Calculated properties

TlCoBiCl6 (P312), Br substituting for Cl, 1 in 18 by HSE06 => calculated largest E_g near the Fermi energy 3.937 eV, calculated energy gap between occupied and unoccupied states 3.937 eV, total spin moment m_s of the cell 9 μB, maximum local spin moment 2.735 μB
monoclinic CaWO4 (C2/c, monoclinic) by evGW0@r²SCAN => calculated largest E_g near the Fermi energy 6.618 eV, calculated energy gap between occupied and unoccupied states 6.618 eV
Ba2OsH6 (Fm-3m), neutral H vacancy, 36-atom cell by TASK => calculated largest E_g near the Fermi energy 2.359 eV, calculated energy gap between occupied and unoccupied states 2.359 eV
cubic CaLa2O4 (Fd-3m, cubic) by TASK => calculated largest E_g near the Fermi energy 5.431 eV, calculated energy gap between occupied and unoccupied states 5.431 eV
orthorhombic Ag3PSe4 (Pmn21, orthorhombic) by HSE06 => calculated largest E_g near the Fermi energy 1.312 eV, calculated energy gap between occupied and unoccupied states 1.312 eV
CsAgCdTe2 (I-4m2) by vdW-DF3-opt1 => calculated largest E_g near the Fermi energy 0.985 eV, calculated energy gap between occupied and unoccupied states 0.985 eV
rhombohedral CrAlF6 (R-3, rhombohedral), point defect Cu_i^×, 32-atom cell by DD-PBE0 => calculated largest E_g near the Fermi energy 3.534 eV, calculated energy gap between occupied and unoccupied states 0.000 eV, total spin moment m_s of the cell 13 μB, maximum local spin moment 3.176 μB
trigonal ScGaAl2O6 (P-3m1, trigonal) by TASK => calculated largest E_g near the Fermi energy 5.091 eV, calculated energy gap between occupied and unoccupied states 5.091 eV
orthorhombic AsS (P212121, orthorhombic), point defect As_i^×, 32-atom cell by HISS (remark: doubtful) => calculated largest E_g near the Fermi energy 1.349 eV [lab value: undoped AsS (realgar, P21/c): optical gap 2.4 eV (photoconductivity)]
monoclinic PdSnSe4 (C2/m, monoclinic), point defect Te_Se (next to 2 Pd and 1 Sn), 1 in 24 by CAM-B3LYP => calculated largest E_g near the Fermi energy 2.342 eV, calculated energy gap between occupied and unoccupied states 2.342 eV
trigonal Y2H2BrI3 (P3m1, trigonal), point defect V_Y^× (site 1 of 2), 32-atom cell by DD-PBE0 (remark: doubtful: the k-mesh, or the interpolation on it, may be too coarse) => calculated largest E_g near the Fermi energy 3.065 eV, total spin moment m_s of the cell 1 μB, maximum local spin moment 0.106 μB
trigonal NaAcFeH6 (P3m1, trigonal), point defect H_i^×, 27-atom cell by LDA => calculated largest E_g near the Fermi energy 0.522 eV, calculated energy gap between occupied and unoccupied states 0.000 eV